Computed values

TASK predicts that substitutional Al on the Sn site in HfSnS4 (P-3m1) (Al doping level: 25%) (remark: doubtful: the moment doesn't fit the electron count, so bands are partly filled on this k-mesh) has a net spin moment of the cell of 0.513 μB and a largest spin moment on one atom of 0.156 μB.
MACE-MPA-0 (machine-learned potential) predicts that Nb3V3Fe2 (Fmmm) has a bulk modulus of 227 GPa.
PET-MAD-S 1.6 (machine-learned potential) predicts that substitutional Nb on the W site (site 2 of 2) in W2MoVSe8 (Pmm2) (1 out of 4) (remark: doubtful: it includes the strain energy of another functional's geometry) has a substitution energy of -1.15 eV.
HSEsol+SOC gives TaW2MoN4(11-20) surface (P-6m2) (5.7 Å thick film) (remark: doubtful: it includes the strain energy of another functional's geometry) a surface energy of 2.74 J/m².
rev-vdW-DF2 predicts that SnGeSe2S (P21) has a mean electron effective mass of 0.63 electron masses.
WC predicts that Ru2PtCuAl2(100) surface (Cmmm) (8.3 Å thick film) has a density of states within about 0.2 eV of the Fermi level of 1.011 states/eV per atom.
HSE predicts that a neutral N interstitial in Zr3N2S (P63/mmc) (supercell size: 48 atoms) has a density of states within about 0.4 eV of the Fermi level of 0.267 states/eV per atom.
HISS+SOC gives Cd4S3Te (Cm) a calculated band gap of 1.54 eV.
r²SCAN predicts that Pt3Ni7 (Pmm2) has a net magnetic moment of 0.66 μB per atom.
optB88-vdW gives ZrSe5 (Cmcm) a volume of 27.3 Å³ per atom.
r²SCAN gives a film, in (001) orientation, of PtNi2 (approximately 11 Å thick, with Co on the outermost Ni sites) a work function of 5.07 eV.
HISS gives substitutional Cd on the vanadium site in TiVCl6 (C2/m) (1 out of 4) a calculated widest gap near the Fermi level of 1.734 eV, a calculated gap between filled and empty levels of 1.734 eV, a net spin moment of the cell of 3 μB and a largest spin moment on one atom of 2.411 μB.
r²SCAN+SOC gives Ba2As(110) surface (Fm-3m) (16.4 Å thick film) a density of states within about 0.2 eV of the Fermi level of 0.744 states/eV per atom.
DFT-LDA predicts that NbRu2Fe(110) surface (P4/mmm) (8.8 Å thick film) has a density of states within about 0.2 eV of the Fermi level of 1.072 states/eV per atom, a spin polarisation near the Fermi level of -3.32 % and a largest spin moment on one atom of 2.793 μB.
GGA-PBEsol gives the (100) surface of NbW4Mo (C2/m) (15.5 Å film) a calculated band gap of 0.00 eV.
r²SCAN predicts that a substitutional Cl atom (site 2 of 2) in 4H-germanium (P63/mmc) (1 out of 72) (remark: doubtful) has a substitution energy of 1.81 eV.
r²SCAN gives substitutional In on the Zn site in UNi4Zn (F-43m) (1 out of 4) a density of states within about 0.4 eV of the Fermi level of 1.362 states/eV per atom.
r²SCAN predicts that Bi2Te2Se(010) surface (P21/m) (10.8 Å thick film) (remark: doubtful: the cell's symmetry or starting geometry may have kept it from a lower structure) has an ionization potential of 5.29 eV.
SG4 gives Zn3CdHg6S4Te6 (Pm) a formation energy of -0.22 eV per atom.
HSE predicts that V substituting for Ge in GeS2 (I-42d) (1 in 16) has a substitution energy of -1.33 eV.
r²SCAN predicts that B5SbAs4(11-20) surface (R3m) (3.4 Å thick film) has a surface energy of 1.01 J/m².
GGA-PBEsol gives MgLaZnIn2 (I-4m2) a formation energy of -0.35 eV per atom.
r²SCAN+SOC predicts that a neutral vanadium vacancy defect (14-fold site) in V5GaB2 (I4/mcm) (32-atom cell, μi = μi(pure element)) (remark: doubtful: it includes the strain energy of another functional's geometry) has a formation energy of 3.23 eV.
r²SCAN gives Ga5As3Sb2(100) surface (I-4m2) (6.2 Å thick film) an electron affinity of 4.68 eV.
r²SCAN+SOC gives Cd4HgS4Se(010) surface (Imm2) (6.3 Å thick film) (remark: doubtful: it includes the strain energy of another functional's geometry) a surface energy of 0.43 J/m².
r²SCAN gives CaAg2S2 (P-3m1) a volume of 20.7 Å³ per atom.
SevenNet-l3i5 (machine-learned potential) gives Ir2PdSn4(10-11) surface (R-3m) (7.2 Å thick film) a surface energy of 0.62 J/m².
r²SCAN gives a neutral As vacancy defect (next to 4 Al) in Ga3Al5P4As4 (R3m) (supercell size: 48 atoms) (remark: doubtful) a net spin moment of the cell of 1 μB and a largest spin moment on one atom of 0.123 μB.
r²SCAN+rVV10 gives the (100) surface of TiNbCN (C2/m) (8.7 Å film) a calculated band gap of 0.00 eV.
PET-OMAD-S (machine-learned potential) gives Ga3Al2N2As3(11-20) surface (R3m) (7.3 Å thick film) a surface energy of 0.23 J/m².
r²SCAN predicts that substitutional Fe on the Sn site in stannite-type Cu2HgSnSe4 (1 out of 4) has a substitution energy of 0.45 eV.
HSE predicts that RbLiPbCl6(11-20) surface (P312) (6.6 Å thick film) has an electron affinity of 5.44 eV.